r2SCAN predicts that Rh9Er2B6 (space group #191) has a surface energy for the energetically favored orientation and termination of 1.83 J/m^2, a Φ (lowest-energy face, lowest-energy termination) of 5.25 eV and a plan-view Rh share of the lowest-surface-energy plane of 61 %.
r2SCAN predicts that Ba3Ta4O12 (space group P4/mmm) has a surface energy for the energetically favored orientation and termination of 0.59 J/m^2 and a Φ (lowest-energy face, lowest-energy termination) of 1.87 eV.
r2SCAN gives AlMg3 (space group #221) (element: Al) a surface energy for the energetically favored orientation and termination of 0.61 J/m^2, a Φ (lowest-energy face, lowest-energy termination) of 3.82 eV and a plan-view Al share of the lowest-surface-energy plane of 13 %.
r2SCAN gives ZnSr2Si (space group #11) a surface energy for the energetically favored orientation and termination of 0.38 J/m^2 and a plan-view Si share of the lowest-surface-energy plane of 25 %.
r2SCAN predicts that Sc4KAs2Te3 (space group #194) has a surface energy for the energetically favored orientation and termination of 0.52 J/m^2.
r2SCAN+rVV10 gives YSr2S3 (space group #194) a surface energy for the energetically favored orientation and termination of 0.75 J/m^2 and a Φ (lowest-energy face, lowest-energy termination) of 2.52 eV.
PBEsol gives TiTa11WSi3B14 (space group Pmmn) (element: Si) a surface energy for the energetically favored orientation and termination of 2.68 J/m^2, a Φ (lowest-energy face, lowest-energy termination) of 4.95 eV and a plan-view Si share of the lowest-surface-energy plane of 88 %.
r2SCAN predicts that Al2Cu11Ba (space group #72) has a surface energy for the energetically favored orientation and termination of 0.63 J/m^2 and a Φ (lowest-energy face, lowest-energy termination) of 2.09 eV.
r2SCAN gives Zr4N3 (space group #12) a surface energy for the energetically favored orientation and termination of 1.62 J/m^2 and a Φ (lowest-energy face, lowest-energy termination) of 2.79 eV.
r2SCAN gives Ba2Sc12Pd10CuSb12S2 (space group P-4m2) a surface energy for the energetically favored orientation and termination of 0.27 J/m^2 and a Φ (lowest-energy face, lowest-energy termination) of 1.45 eV.
r2SCAN predicts that BaLaY2Pt4 (space group Pmmn) has a surface energy for the energetically favored orientation and termination of 0.26 J/m^2 and a Φ (lowest-energy face, lowest-energy termination) of 1.78 eV.
r2SCAN predicts that Hf2Y3N5 (space group #12) has a surface energy for the energetically favored orientation and termination of 1.36 J/m^2 and a Φ (lowest-energy face, lowest-energy termination) of 1.57 eV.